compound	symmetry	method	remark	magnetization M [μB/atom]
AuGa14InO24	P1, #1	r2SCANh	-	0.0
OSc3	P6_3/mcm, #193	r2SCAN	-	0.0
Be9C3N2	Pnnm	r2SCANh	-	0.0
BaCd3S4	P3_121, #152	r2SCAN+rVV10	-	0.0
Ba3NPt	Cmcm, #63	r2SCAN	-	0.0
Ni6HgIn	P-6m2	r2SCAN+rVV10	-	0.3
Ca14O32RuY	I-4m2, #119	r2SCAN	the magnetic order is undecided	0.1
Al2Dy5Ir2Zr3	F-43m, #216	r2SCAN	4f moments left out	0.2
CsN18Nb6Ti9	P-31m, #162	r2SCAN	-	0.0
NaNiPtSi3	P-3m1, #164	r2SCAN+rVV10	-	0.0
chalcopyrite-type BeP2Si	-	HSE06	-	0.0
Cs5Ge3	C2, #5	r2SCAN	the magnetic order is undecided	0.0
MgO16W5	Pc, #7	r2SCAN+U	-	0.0
Al3CuLu2	R-3m, #166	r2SCAN	-	0.0
Cl4Pb	C2/c, #15	r2SCAN+rVV10	-	0.0
Hf9SeW4	P6_3/mmc, #194	r2SCAN	-	0.0
Mo2O9Ra3	R-3c, #167	HSE06	-	0.0
Ca2Mg3AgAs4	P-3m1	r2SCAN	-	0.0
Hf2Si4TiZr2	P4_12_12, #92	r2SCAN	-	0.0
C9Sc4V6	C2/m, #12	r2SCAN	-	0.0
Cs2Mg2O12PtSb2Ti	P2, #3	r2SCAN	-	0.0
ordered ZrSe0.5S1.5	R-3m, #166	r2SCAN+rVV10	-	0.0
KMo6O12	I4/m, #87	HSE06	the magnetic order is undecided	0.1
CaSc2Se4	P2/m	r2SCAN+rVV10	-	0.0
Pd2Y	I4/mmm, #139	r2SCAN	-	0.0
AuO4Sb	P2/m, #10	r2SCAN+rVV10	-	0.0
FrLiAl4Sb2Te4	P1	r2SCAN+D4	-	0.0
AlLiTe4Zn2	I-42m, #121	r2SCAN	-	0.0
C8Ti7W	P4_332, #212	r2SCAN	-	0.0
Cu2Ni10Y5	Imm2, #44	r2SCAN	-	0.0
As3O12Sr2Ta	P-31m, #162	HSE06	-	0.0
As5Ni2Rh2	P-6m2, #187	r2SCAN	-	0.0